Relaxed structures from a DFT study of Si on Sb's site at the Sb core of the 30° Shockley partial in AlSb (F-43m)

They can include metastable forms and reference structures, such as a clean host or a free molecule. Learned potentials proposed many of the starting structures, and made any amorphous part.

The defect in the dipole's cell (Al288Sb287Si, charge +1), relaxed in r2SCAN:
576
Lattice="23.3494 -21.4254 1.0394 22.1577 21.4254 -0.9375 0 0 17.4789" pbc="T T T"
Sb 13.609 10.246 -0.399
Al 16.149 11.126 -0.263
Al 31.295 11.149 -0.33
Sb 18.723 6.681 -0.211
Sb 26.308 6.671 -0.179
Al 21.252 7.561 -0.177
Al 28.824 7.558 -0.237
Sb 21.226 10.238 -0.194
Sb 28.79 10.23 -0.244
Al 23.751 11.123 -0.19
Sb 16.182 13.811 -0.236
Sb 23.756 13.8 -0.153
Al 18.719 14.695 -0.162
Al 26.275 14.693 -0.186
Sb 23.868 3.106 -0.088
Al 18.788 4.006 -0.136
Al 26.383 3.997 -0.115
Sb 18.794 17.376 -0.066
Sb 26.307 17.367 -0.102
Al 23.996 0.433 0.044
Al 21.333 18.282 -0.045
Al 16.546 0.449 0.064
Sb 14.096 -0.485 0.176
Al 14.127 -3.161 0.3
Al 29.272 -3.119 0.257
Sb 31.912 -7.562 0.424
Sb 34.464 -3.912 0.419
Al 11.684 -6.841 0.509
Al 34.444 -6.618 0.526
Sb 11.7 -4.219 0.534
Sb 9.138 -7.624 0.64
Al 6.654 -3.139 0.77
Al 37.023 -3.071 0.91
Sb 6.721 -0.457 0.944
Al 4.277 0.481 1.052
Sb 44.906 -0.461 1.167
Al 42.405 0.448 1.239
Sb 4.619 3.14 1.319
Sb 37.198 -0.411 1.38
Al 7.197 3.995 1.404
Sb 7.244 6.68 1.5
Al 37.58 4.081 1.619
Sb 37.622 6.742 1.664
Al 9.793 7.545 1.704
Sb 12.419 3.023 1.823
Sb 35.075 3.253 1.816
Al 32.587 7.623 1.808
Sb 32.568 10.282 1.831
Al 12.343 11.168 1.762
Sb 14.9 6.665 1.868
Sb 30.094 6.68 1.94
Sb 17.424 10.24 1.934
Al 27.533 11.125 1.948
Si 10.43 -0.679 1.972
Al 14.934 3.978 1.952
Al 30.16 4.004 2.009
Sb 22.523 6.673 2.016
Al 17.433 7.558 1.959
Al 25.044 7.56 2.006
Sb 25.014 10.235 1.991
Al 19.956 11.125 1.988
Sb 19.977 13.806 2.026
Sb 27.532 13.798 1.98
Al 22.505 14.697 2.041
Sb 32.743 -0.456 2.122
Sb 20.07 3.114 2.071
Sb 27.652 3.107 2.073
Al 22.592 3.998 2.084
Sb 22.565 17.376 2.137
Al 25.092 18.282 2.108
Sb 25.3 -0.458 2.224
Al 12.615 0.346 2.243
Al 27.813 0.434 2.185
Sb 17.724 -0.449 2.302
Al 20.229 0.444 2.25
Sb 20.404 -18.297 2.397
Al 22.926 -17.39 2.355
Sb 22.998 -14.714 2.446
Sb 22.928 -4.013 2.38
Al 17.866 -3.123 2.41
Al 25.451 -3.13 2.385
Al 17.975 -13.803 2.511
Al 25.528 -13.825 2.455
Sb 17.979 -11.133 2.539
Sb 25.551 -11.146 2.487
Al 28.084 -10.262 2.534
Al 20.496 -10.247 2.489
Sb 20.471 -7.573 2.471
Sb 28.074 -7.583 2.504
Al 22.992 -6.688 2.454
Sb 15.365 -4.025 2.505
Sb 30.565 -4.013 2.484
Al 33.091 -3.08 2.536
Al 15.416 -6.697 2.555
Al 30.607 -6.691 2.585
Al 10.4 -3.071 2.577
Al 35.055 0.715 2.631
Sb 33.166 -11.181 2.691
Al 12.935 -10.281 2.68
Sb 12.918 -7.621 2.715
Sb 35.715 -7.558 2.742
Al 7.884 -6.724 2.835
Sb 7.925 -4.066 2.892
Al 8.37 0.372 2.93
Al 38.263 -6.705 2.978
Sb 38.325 -4.023 3.072
Al 40.886 -3.146 3.164
Sb 3.088 -0.461 3.236
Al 0.597 0.459 3.304
Sb 41.154 -0.475 3.404
Al 38.654 0.4 3.519
Sb 8.515 3.037 3.557
Sb 38.805 3.1 3.757
Al 11.07 3.905 3.926
Sb 11.077 6.612 3.916
Al 36.368 7.614 3.868
Al 33.872 4.179 4.01
Sb 33.83 6.817 4
Al 13.606 7.549 4.028
Sb 13.611 10.246 3.971
Al 31.309 11.148 4.035
Al 28.831 7.571 4.128
Sb 28.797 10.243 4.122
Al 16.147 11.133 4.107
Sb 16.172 13.82 4.138
Sb 16.243 3.108 4.176
Sb 31.427 3.105 4.181
Al 18.776 3.995 4.236
Sb 18.717 6.673 4.159
Sb 26.317 6.674 4.188
Al 21.247 7.558 4.193
Sb 21.228 10.237 4.174
Al 23.754 11.127 4.179
Sb 23.769 13.807 4.214
Al 18.711 14.697 4.212
Al 26.293 14.704 4.179
Al 31.523 0.408 4.333
Sb 23.872 3.109 4.278
Al 26.384 3.998 4.252
Sb 18.774 17.377 4.316
Sb 26.356 17.384 4.262
Al 21.311 18.28 4.33
Sb 21.532 -0.453 4.422
Sb 29.02 -0.462 4.415
Al 16.37 0.441 4.443
Al 24.036 0.437 4.401
Sb 24.171 -18.289 4.537
Al 26.713 -17.389 4.548
Sb 13.842 -0.468 4.536
Al 19.148 -17.397 4.595
Sb 26.787 -14.711 4.644
Al 21.737 -13.821 4.638
Sb 24.26 -7.578 4.648
Sb 19.146 -4.017 4.589
Sb 26.731 -4.022 4.593
Al 21.657 -3.126 4.556
Al 29.258 -3.125 4.635
Sb 19.218 -14.718 4.681
Al 29.33 -13.828 4.71
Sb 21.754 -11.143 4.672
Sb 29.363 -11.143 4.732
Al 16.721 -10.251 4.735
Al 24.28 -10.256 4.668
Sb 16.696 -7.582 4.723
Al 19.208 -6.69 4.658
Al 26.791 -6.698 4.675
Al 14.075 -3.13 4.679
Sb 14.214 -11.157 4.833
Sb 31.917 -7.558 4.793
Sb 11.557 -3.966 4.845
Sb 34.484 -3.909 4.783
Al 31.903 -10.255 4.852
Al 11.617 -6.659 4.867
Al 34.451 -6.616 4.892
Sb 9.13 -7.611 5.004
Al 6.728 -3.138 5.111
Sb 7.026 -0.458 5.18
Al 35.114 0.714 5.246
Al 37.065 -3.103 5.26
Al 4.492 0.448 5.357
Sb 44.825 -0.462 5.562
Al 42.326 0.45 5.647
Sb 37.432 -0.478 5.728
Sb 4.652 3.124 5.674
Al 7.217 3.988 5.724
Sb 7.255 6.675 5.85
Al 37.606 4.083 5.957
Sb 37.631 6.743 6.034
Sb 35.117 3.231 6.141
Al 9.799 7.543 6.063
Al 12.343 11.17 6.131
Sb 12.393 3.044 6.212
Sb 14.894 6.661 6.242
Al 32.581 7.632 6.211
Sb 32.565 10.29 6.213
Al 14.935 3.974 6.33
Al 30.149 4.01 6.346
Sb 30.088 6.685 6.309
Al 17.431 7.554 6.329
Sb 17.424 10.237 6.3
Al 27.529 11.114 6.318
Sb 20.074 3.114 6.436
Sb 27.644 3.108 6.443
Sb 22.524 6.672 6.383
Al 25.045 7.556 6.372
Sb 25.01 10.23 6.36
Al 19.957 11.122 6.356
Sb 19.982 13.803 6.39
Sb 27.517 13.784 6.355
Al 22.51 14.698 6.405
Sb 32.959 -0.396 6.478
Al 22.596 3.997 6.452
Sb 22.575 17.377 6.493
Al 25.102 18.289 6.457
Sb 17.744 -0.454 6.591
Sb 25.268 -0.461 6.616
Al 20.245 0.443 6.579
Al 27.77 0.434 6.587
Al 22.913 -17.388 6.728
Sb 20.388 -18.296 6.772
Sb 22.992 -14.712 6.818
Al 25.522 -13.816 6.825
Sb 20.469 -7.572 6.848
Al 22.99 -6.69 6.828
Sb 15.37 -4.036 6.838
Sb 22.923 -4.015 6.757
Sb 30.591 -3.99 6.848
Al 17.869 -3.126 6.761
Al 25.445 -3.132 6.759
Al 12.668 0.42 6.795
Al 17.981 -13.8 6.878
Sb 17.98 -11.13 6.914
Sb 25.552 -11.138 6.856
Al 28.087 -10.254 6.905
Al 20.497 -10.246 6.862
Sb 28.084 -7.572 6.873
Al 15.421 -6.706 6.908
Al 33.123 -3.047 6.893
Al 12.933 -10.278 7.011
Sb 12.915 -7.617 6.996
Al 30.62 -6.675 6.953
Sb 33.168 -11.183 7.059
Sb 35.711 -7.556 7.114
Al 7.87 -6.756 7.212
Al 10.385 -3.277 7.174
Sb 7.868 -4.097 7.298
Al 38.256 -6.701 7.36
Sb 38.307 -4.017 7.47
Al 40.865 -3.136 7.547
Sb 3.146 -0.451 7.513
Al 8.003 0.476 7.527
Al 0.645 0.459 7.613
Sb 10.373 -0.663 7.807
Sb 41.059 -0.458 7.828
Sb 8.465 3.106 7.948
Al 38.551 0.472 7.977
Sb 38.786 3.147 8.141
Al 36.363 7.624 8.233
Al 11.057 3.918 8.323
Sb 11.064 6.621 8.29
Sb 13.61 10.247 8.34
Al 33.87 4.058 8.354
Sb 33.854 6.729 8.359
Al 13.601 7.551 8.4
Al 31.294 11.145 8.408
Sb 16.27 3.112 8.546
Sb 31.393 3.133 8.539
Sb 18.725 6.683 8.528
Al 28.823 7.557 8.502
Sb 21.227 10.239 8.545
Sb 28.789 10.229 8.495
Al 16.151 11.127 8.475
Al 23.752 11.123 8.549
Sb 16.182 13.812 8.504
Al 31.607 0.47 8.621
Al 18.792 4.009 8.603
Al 26.382 3.997 8.624
Sb 26.307 6.67 8.56
Al 21.254 7.562 8.562
Sb 23.756 13.801 8.586
Al 18.721 14.696 8.576
Al 26.275 14.692 8.551
Sb 26.304 17.368 8.636
Sb 29.098 -0.451 8.75
Sb 23.866 3.106 8.65
Sb 18.795 17.376 8.673
Al 21.334 18.283 8.693
Sb 21.48 -0.451 8.802
Al 23.994 0.433 8.783
Al 16.565 0.453 8.792
Sb 24.182 -18.29 8.895
Al 26.723 -17.391 8.899
Al 21.642 -3.124 8.927
Sb 14.11 -0.486 8.882
Al 19.146 -17.392 8.974
Sb 26.791 -14.714 9.002
Al 21.736 -13.82 9.01
Sb 21.758 -11.142 9.042
Al 24.283 -10.253 9.039
Sb 24.268 -7.576 9.017
Al 19.193 -6.686 9.029
Al 26.797 -6.692 9.043
Sb 19.127 -4.011 8.961
Sb 26.742 -4.014 8.959
Al 14.139 -3.168 9.041
Al 29.272 -3.119 8.997
Sb 19.217 -14.714 9.053
Al 29.336 -13.84 9.069
Sb 29.364 -11.153 9.098
Al 16.708 -10.25 9.106
Sb 16.677 -7.578 9.097
Sb 14.189 -11.131 9.2
Al 31.902 -10.26 9.219
Sb 31.913 -7.563 9.164
Al 11.687 -6.861 9.239
Sb 11.707 -4.233 9.243
Sb 34.464 -3.913 9.158
Al 34.444 -6.618 9.265
Sb 9.135 -7.626 9.375
Al 6.652 -3.147 9.499
Al 37.023 -3.071 9.649
Sb 6.706 -0.455 9.657
Al 4.257 0.484 9.779
Sb 44.91 -0.461 9.903
Al 42.408 0.448 9.976
Sb 37.198 -0.411 10.12
Sb 4.614 3.141 10.056
Al 7.186 4.008 10.128
Sb 7.24 6.689 10.235
Al 37.58 4.082 10.358
Sb 37.621 6.744 10.403
Al 9.793 7.543 10.443
Al 32.587 7.623 10.548
Al 12.343 11.167 10.502
Sb 12.436 3.07 10.569
Sb 35.075 3.253 10.555
Sb 14.907 6.68 10.609
Sb 32.567 10.282 10.571
Sb 10.435 -0.669 10.732
Al 14.962 4 10.695
Al 30.16 4.004 10.748
Sb 30.094 6.68 10.68
Al 17.441 7.565 10.699
Al 25.043 7.557 10.746
Sb 17.427 10.245 10.673
Sb 25.011 10.232 10.731
Al 19.959 11.128 10.727
Al 27.53 11.117 10.688
Sb 27.522 13.789 10.72
Sb 20.07 3.114 10.811
Sb 27.652 3.107 10.813
Al 22.592 3.998 10.824
Sb 22.522 6.672 10.756
Sb 19.978 13.808 10.766
Al 22.506 14.698 10.781
Al 25.091 18.283 10.848
Sb 32.743 -0.456 10.861
Al 27.811 0.434 10.925
Sb 22.565 17.377 10.876
Sb 25.299 -0.458 10.963
Sb 17.719 -0.448 11.043
Al 12.82 0.444 11.007
Al 20.227 0.444 10.99
Sb 20.405 -18.297 11.136
Al 22.926 -17.39 11.093
Sb 22.928 -4.013 11.118
Al 17.872 -3.122 11.149
Al 25.451 -3.13 11.124
Sb 22.998 -14.714 11.185
Al 25.528 -13.825 11.192
Sb 25.551 -11.146 11.226
Al 20.496 -10.247 11.228
Sb 20.471 -7.573 11.21
Sb 28.075 -7.583 11.243
Al 22.992 -6.688 11.193
Sb 15.37 -4.027 11.245
Sb 30.565 -4.013 11.223
Al 17.975 -13.803 11.25
Sb 17.979 -11.133 11.278
Al 28.085 -10.263 11.272
Al 15.418 -6.702 11.295
Al 30.608 -6.691 11.324
Al 33.091 -3.08 11.275
Sb 33.166 -11.183 11.431
Al 12.935 -10.279 11.42
Al 10.405 -3.28 11.362
Al 35.056 0.715 11.37
Sb 12.916 -7.617 11.456
Sb 35.715 -7.558 11.481
Al 7.877 -6.751 11.576
Sb 7.887 -4.089 11.638
Al 38.263 -6.705 11.717
Al 8.163 0.456 11.736
Sb 38.326 -4.023 11.812
Al 40.887 -3.146 11.903
Sb 3.089 -0.46 11.976
Al 0.597 0.458 12.041
Sb 41.157 -0.475 12.142
Al 38.656 0.399 12.258
Sb 8.502 3.082 12.3
Sb 38.805 3.101 12.495
Al 36.367 7.615 12.607
Al 11.081 3.903 12.694
Al 33.871 4.179 12.749
Sb 11.073 6.61 12.659
Sb 33.83 6.817 12.74
Sb 13.609 10.245 12.712
Al 13.605 7.547 12.772
Al 16.147 11.132 12.848
Al 31.31 11.146 12.776
Sb 16.247 3.11 12.923
Sb 31.427 3.105 12.921
Sb 18.718 6.674 12.9
Sb 26.317 6.673 12.928
Al 21.248 7.559 12.934
Al 28.832 7.57 12.869
Sb 21.228 10.237 12.914
Sb 28.797 10.242 12.863
Al 23.753 11.126 12.919
Sb 16.172 13.819 12.878
Al 26.291 14.699 12.923
Sb 23.872 3.109 13.018
Al 18.781 3.997 12.978
Al 26.384 3.998 12.991
Sb 23.767 13.806 12.955
Al 18.711 14.697 12.952
Sb 26.349 17.38 13.004
Al 24.035 0.437 13.14
Al 31.523 0.408 13.072
Sb 18.774 17.377 13.056
Al 21.311 18.28 13.071
Sb 21.529 -0.453 13.163
Sb 29.02 -0.462 13.154
Al 16.386 0.444 13.198
Sb 24.169 -18.289 13.276
Al 19.148 -17.398 13.334
Al 26.709 -17.386 13.289
Sb 19.148 -4.017 13.33
Sb 26.731 -4.023 13.332
Al 21.658 -3.125 13.295
Sb 13.854 -0.463 13.332
Sb 19.218 -14.719 13.42
Sb 26.785 -14.71 13.383
Al 21.737 -13.821 13.377
Sb 21.754 -11.143 13.411
Al 24.28 -10.256 13.407
Sb 24.26 -7.579 13.387
Al 19.208 -6.69 13.397
Al 26.791 -6.699 13.414
Al 14.09 -3.132 13.419
Al 29.258 -3.125 13.374
Al 29.327 -13.826 13.45
Sb 29.362 -11.142 13.471
Al 16.721 -10.252 13.474
Sb 16.696 -7.583 13.463
Sb 31.918 -7.558 13.532
Sb 34.484 -3.909 13.522
Sb 14.214 -11.155 13.573
Al 31.903 -10.255 13.591
Al 11.624 -6.675 13.624
Al 34.452 -6.616 13.632
Sb 11.579 -3.979 13.649
Sb 9.13 -7.613 13.748
Al 6.721 -3.154 13.874
Al 37.065 -3.103 13.999
Sb 6.99 -0.474 13.982
Al 35.114 0.714 13.985
Al 4.464 0.452 14.116
Sb 44.828 -0.462 14.303
Al 42.328 0.45 14.386
Sb 4.644 3.127 14.417
Sb 37.433 -0.478 14.467
Al 7.204 3.999 14.487
Sb 7.251 6.684 14.593
Al 37.606 4.083 14.696
Sb 37.631 6.743 14.773
Al 9.798 7.545 14.808
Sb 35.117 3.231 14.88
Al 12.342 11.17 14.872
Sb 12.387 3.03 14.969
Sb 14.891 6.656 14.984
Sb 30.088 6.685 15.049
Al 32.581 7.633 14.951
Sb 17.422 10.235 15.04
Sb 32.566 10.29 14.955
Al 14.928 3.967 15.077
Al 30.149 4.01 15.086
Sb 22.525 6.673 15.124
Al 17.429 7.552 15.07
Al 25.046 7.557 15.112
Sb 25.012 10.231 15.1
Al 19.956 11.121 15.096
Al 27.531 11.116 15.059
Sb 19.98 13.802 15.131
Sb 27.521 13.786 15.098
Al 22.509 14.697 15.146
Sb 32.96 -0.396 15.217
Sb 20.076 3.114 15.179
Sb 27.644 3.108 15.183
Al 22.597 3.998 15.192
Sb 22.573 17.376 15.234
Al 25.099 18.288 15.204
Sb 17.746 -0.454 15.347
Al 20.246 0.443 15.322
Al 27.77 0.434 15.325
Sb 25.268 -0.461 15.354
Sb 20.388 -18.296 15.511
Al 22.913 -17.388 15.469
Sb 22.924 -4.015 15.496
Al 17.872 -3.127 15.502
Al 25.445 -3.133 15.498
Sb 22.992 -14.712 15.557
Al 17.981 -13.8 15.618
Al 25.522 -13.816 15.566
Sb 25.552 -11.138 15.596
Al 28.087 -10.254 15.646
Al 20.498 -10.246 15.602
Sb 20.469 -7.573 15.587
Sb 28.084 -7.573 15.613
Al 15.423 -6.705 15.648
Al 22.99 -6.69 15.567
Sb 15.374 -4.035 15.584
Sb 30.591 -3.99 15.587
Al 33.123 -3.046 15.632
Al 12.619 0.403 15.596
Sb 17.98 -11.13 15.654
Al 30.62 -6.675 15.692
Sb 33.167 -11.182 15.798
Al 12.934 -10.28 15.755
Sb 12.919 -7.62 15.752
Sb 35.711 -7.556 15.854
Al 7.875 -6.752 15.958
Al 10.384 -3.226 15.965
Al 38.256 -6.702 16.1
Sb 7.878 -4.095 16.051
Sb 38.307 -4.017 16.21
Al 40.865 -3.136 16.287
Sb 3.14 -0.453 16.273
Al 8.031 0.463 16.306
Al 0.641 0.459 16.359
Sb 41.06 -0.458 16.567
Sb 10.373 -0.653 16.732
Al 38.551 0.472 16.716
Sb 8.461 3.104 16.692
Sb 38.787 3.147 16.88
Sb 11.062 6.62 17.03
Al 36.364 7.621 16.973
Al 11.052 3.917 17.081
Al 33.87 4.058 17.094
Sb 33.855 6.729 17.099
Al 13.598 7.549 17.142
Sb 16.267 3.108 17.288
Sb 31.393 3.133 17.279
Al 31.607 0.47 17.36
Sb 21.483 -0.451 17.543
Sb 29.098 -0.451 17.489
Sb 24.181 -18.289 17.636
Al 26.722 -17.391 17.647
Al 19.146 -17.392 17.714
Sb 26.791 -14.713 17.744
Sb 19.128 -4.011 17.702
Sb 26.742 -4.014 17.699
Al 21.642 -3.124 17.667
Sb 19.217 -14.714 17.793
Al 21.737 -13.82 17.75
Al 29.336 -13.841 17.817
Sb 29.363 -11.153 17.84
Sb 21.758 -11.142 17.782
Al 24.283 -10.253 17.779
Al 16.708 -10.25 17.845
Sb 16.678 -7.578 17.838
Sb 24.268 -7.576 17.756
Al 19.193 -6.686 17.769
Al 26.797 -6.692 17.783
Sb 14.191 -11.135 17.942
Al 31.902 -10.259 17.96
